First-principles data

Compound  Symmetry  Theory  Result
NaSn5  P-421m  DFT (r2SCAN)  average Bader volume per Na atom 10.6 Å^3; average Bader volume per Sn atom 33.9 Å^3
potassium cyanate (KOCN)  R3m  DFT (r2SCAN)  average Bader volume per K atom 20.9 Å^3; average Bader volume per C atom 7.4 Å^3; average Bader volume per O atom 20.3 Å^3; average Bader volume per N atom 24.5 Å^3
Mg18Al11  Cm  DFT (r2SCAN)  average Bader volume per Mg atom 8.8 Å^3; average Bader volume per Al atom 37.4 Å^3
Fe3CoAl4  P4/mmm  DFT (r2SCAN)  average Bader volume per Fe atom 17.5 Å^3; average Bader volume per Co atom 18.5 Å^3; average Bader volume per Al atom 6.7 Å^3